{"compound": "slab model of the monoclinic HfO2 (111) surface (P21/c, free-standing, 5 cation layers)", "system": "surface cell: 1 × 2, adsorbates: none", "method": "r²SCAN+rVV10", "remark": "not checked against measurements", "average nearest-neighbour bond length in cation plane 1 counted inwards from the surface (mean of upper and lower faces) [Å]": 2.100, "average nearest-neighbour bond length in cation plane 2 counted inwards from the surface (mean of upper and lower faces) [Å]": 2.122, "average nearest-neighbour bond length in cation plane 3 counted inwards from the surface (mean of upper and lower faces) [Å]": 2.123}
{"compound": "freestanding (011)-oriented Hf0.5Zr0.5O2 thin film 8 cation layers thick, cut from the ferroelectric orthorhombic Pca2_1 phase", "system": "spontaneous polarization along c, Hf and Zr on alternating atomic planes, 1 F⁻ per 37 Å² added at the positive surface with an equal number of O exchanged for F at the negative one", "method": "r²SCAN+rVV10", "remark": "not checked against measurements", "layer-averaged bond length for cation layer 1 (layer 1 at the positive polar face) [Å]": 2.075, "layer-averaged bond length for cation layer 2 (layer 1 at the positive polar face) [Å]": 2.134, "layer-averaged bond length for cation layer 3 (layer 1 at the positive polar face) [Å]": 2.143, "layer-averaged bond length for cation layer 4 (layer 1 at the positive polar face) [Å]": 2.140, "layer-averaged bond length for cation layer 5 (layer 1 at the positive polar face) [Å]": 2.138, "layer-averaged bond length for cation layer 6 (layer 1 at the positive polar face) [Å]": 2.137}
{"compound": "free-standing (100) slab of antipolar orthorhombic (Pbca) ZrO2 with 6 cation layers", "system": "Miller indices referred to a 10.1 × 5.3 × 5.1 Å cell, 2 NH3 adsorbed per 27 Å² surface cell on each side", "method": "r²SCAN+rVV10", "remark": "not checked against measurements", "average nearest-neighbour bond length in cation plane 1 counted inwards from the surface (mean of upper and lower faces) [Å]": 2.155, "average nearest-neighbour bond length in cation plane 2 counted inwards from the surface (mean of upper and lower faces) [Å]": 2.147, "average nearest-neighbour bond length in cation plane 3 counted inwards from the surface (mean of upper and lower faces) [Å]": 2.152}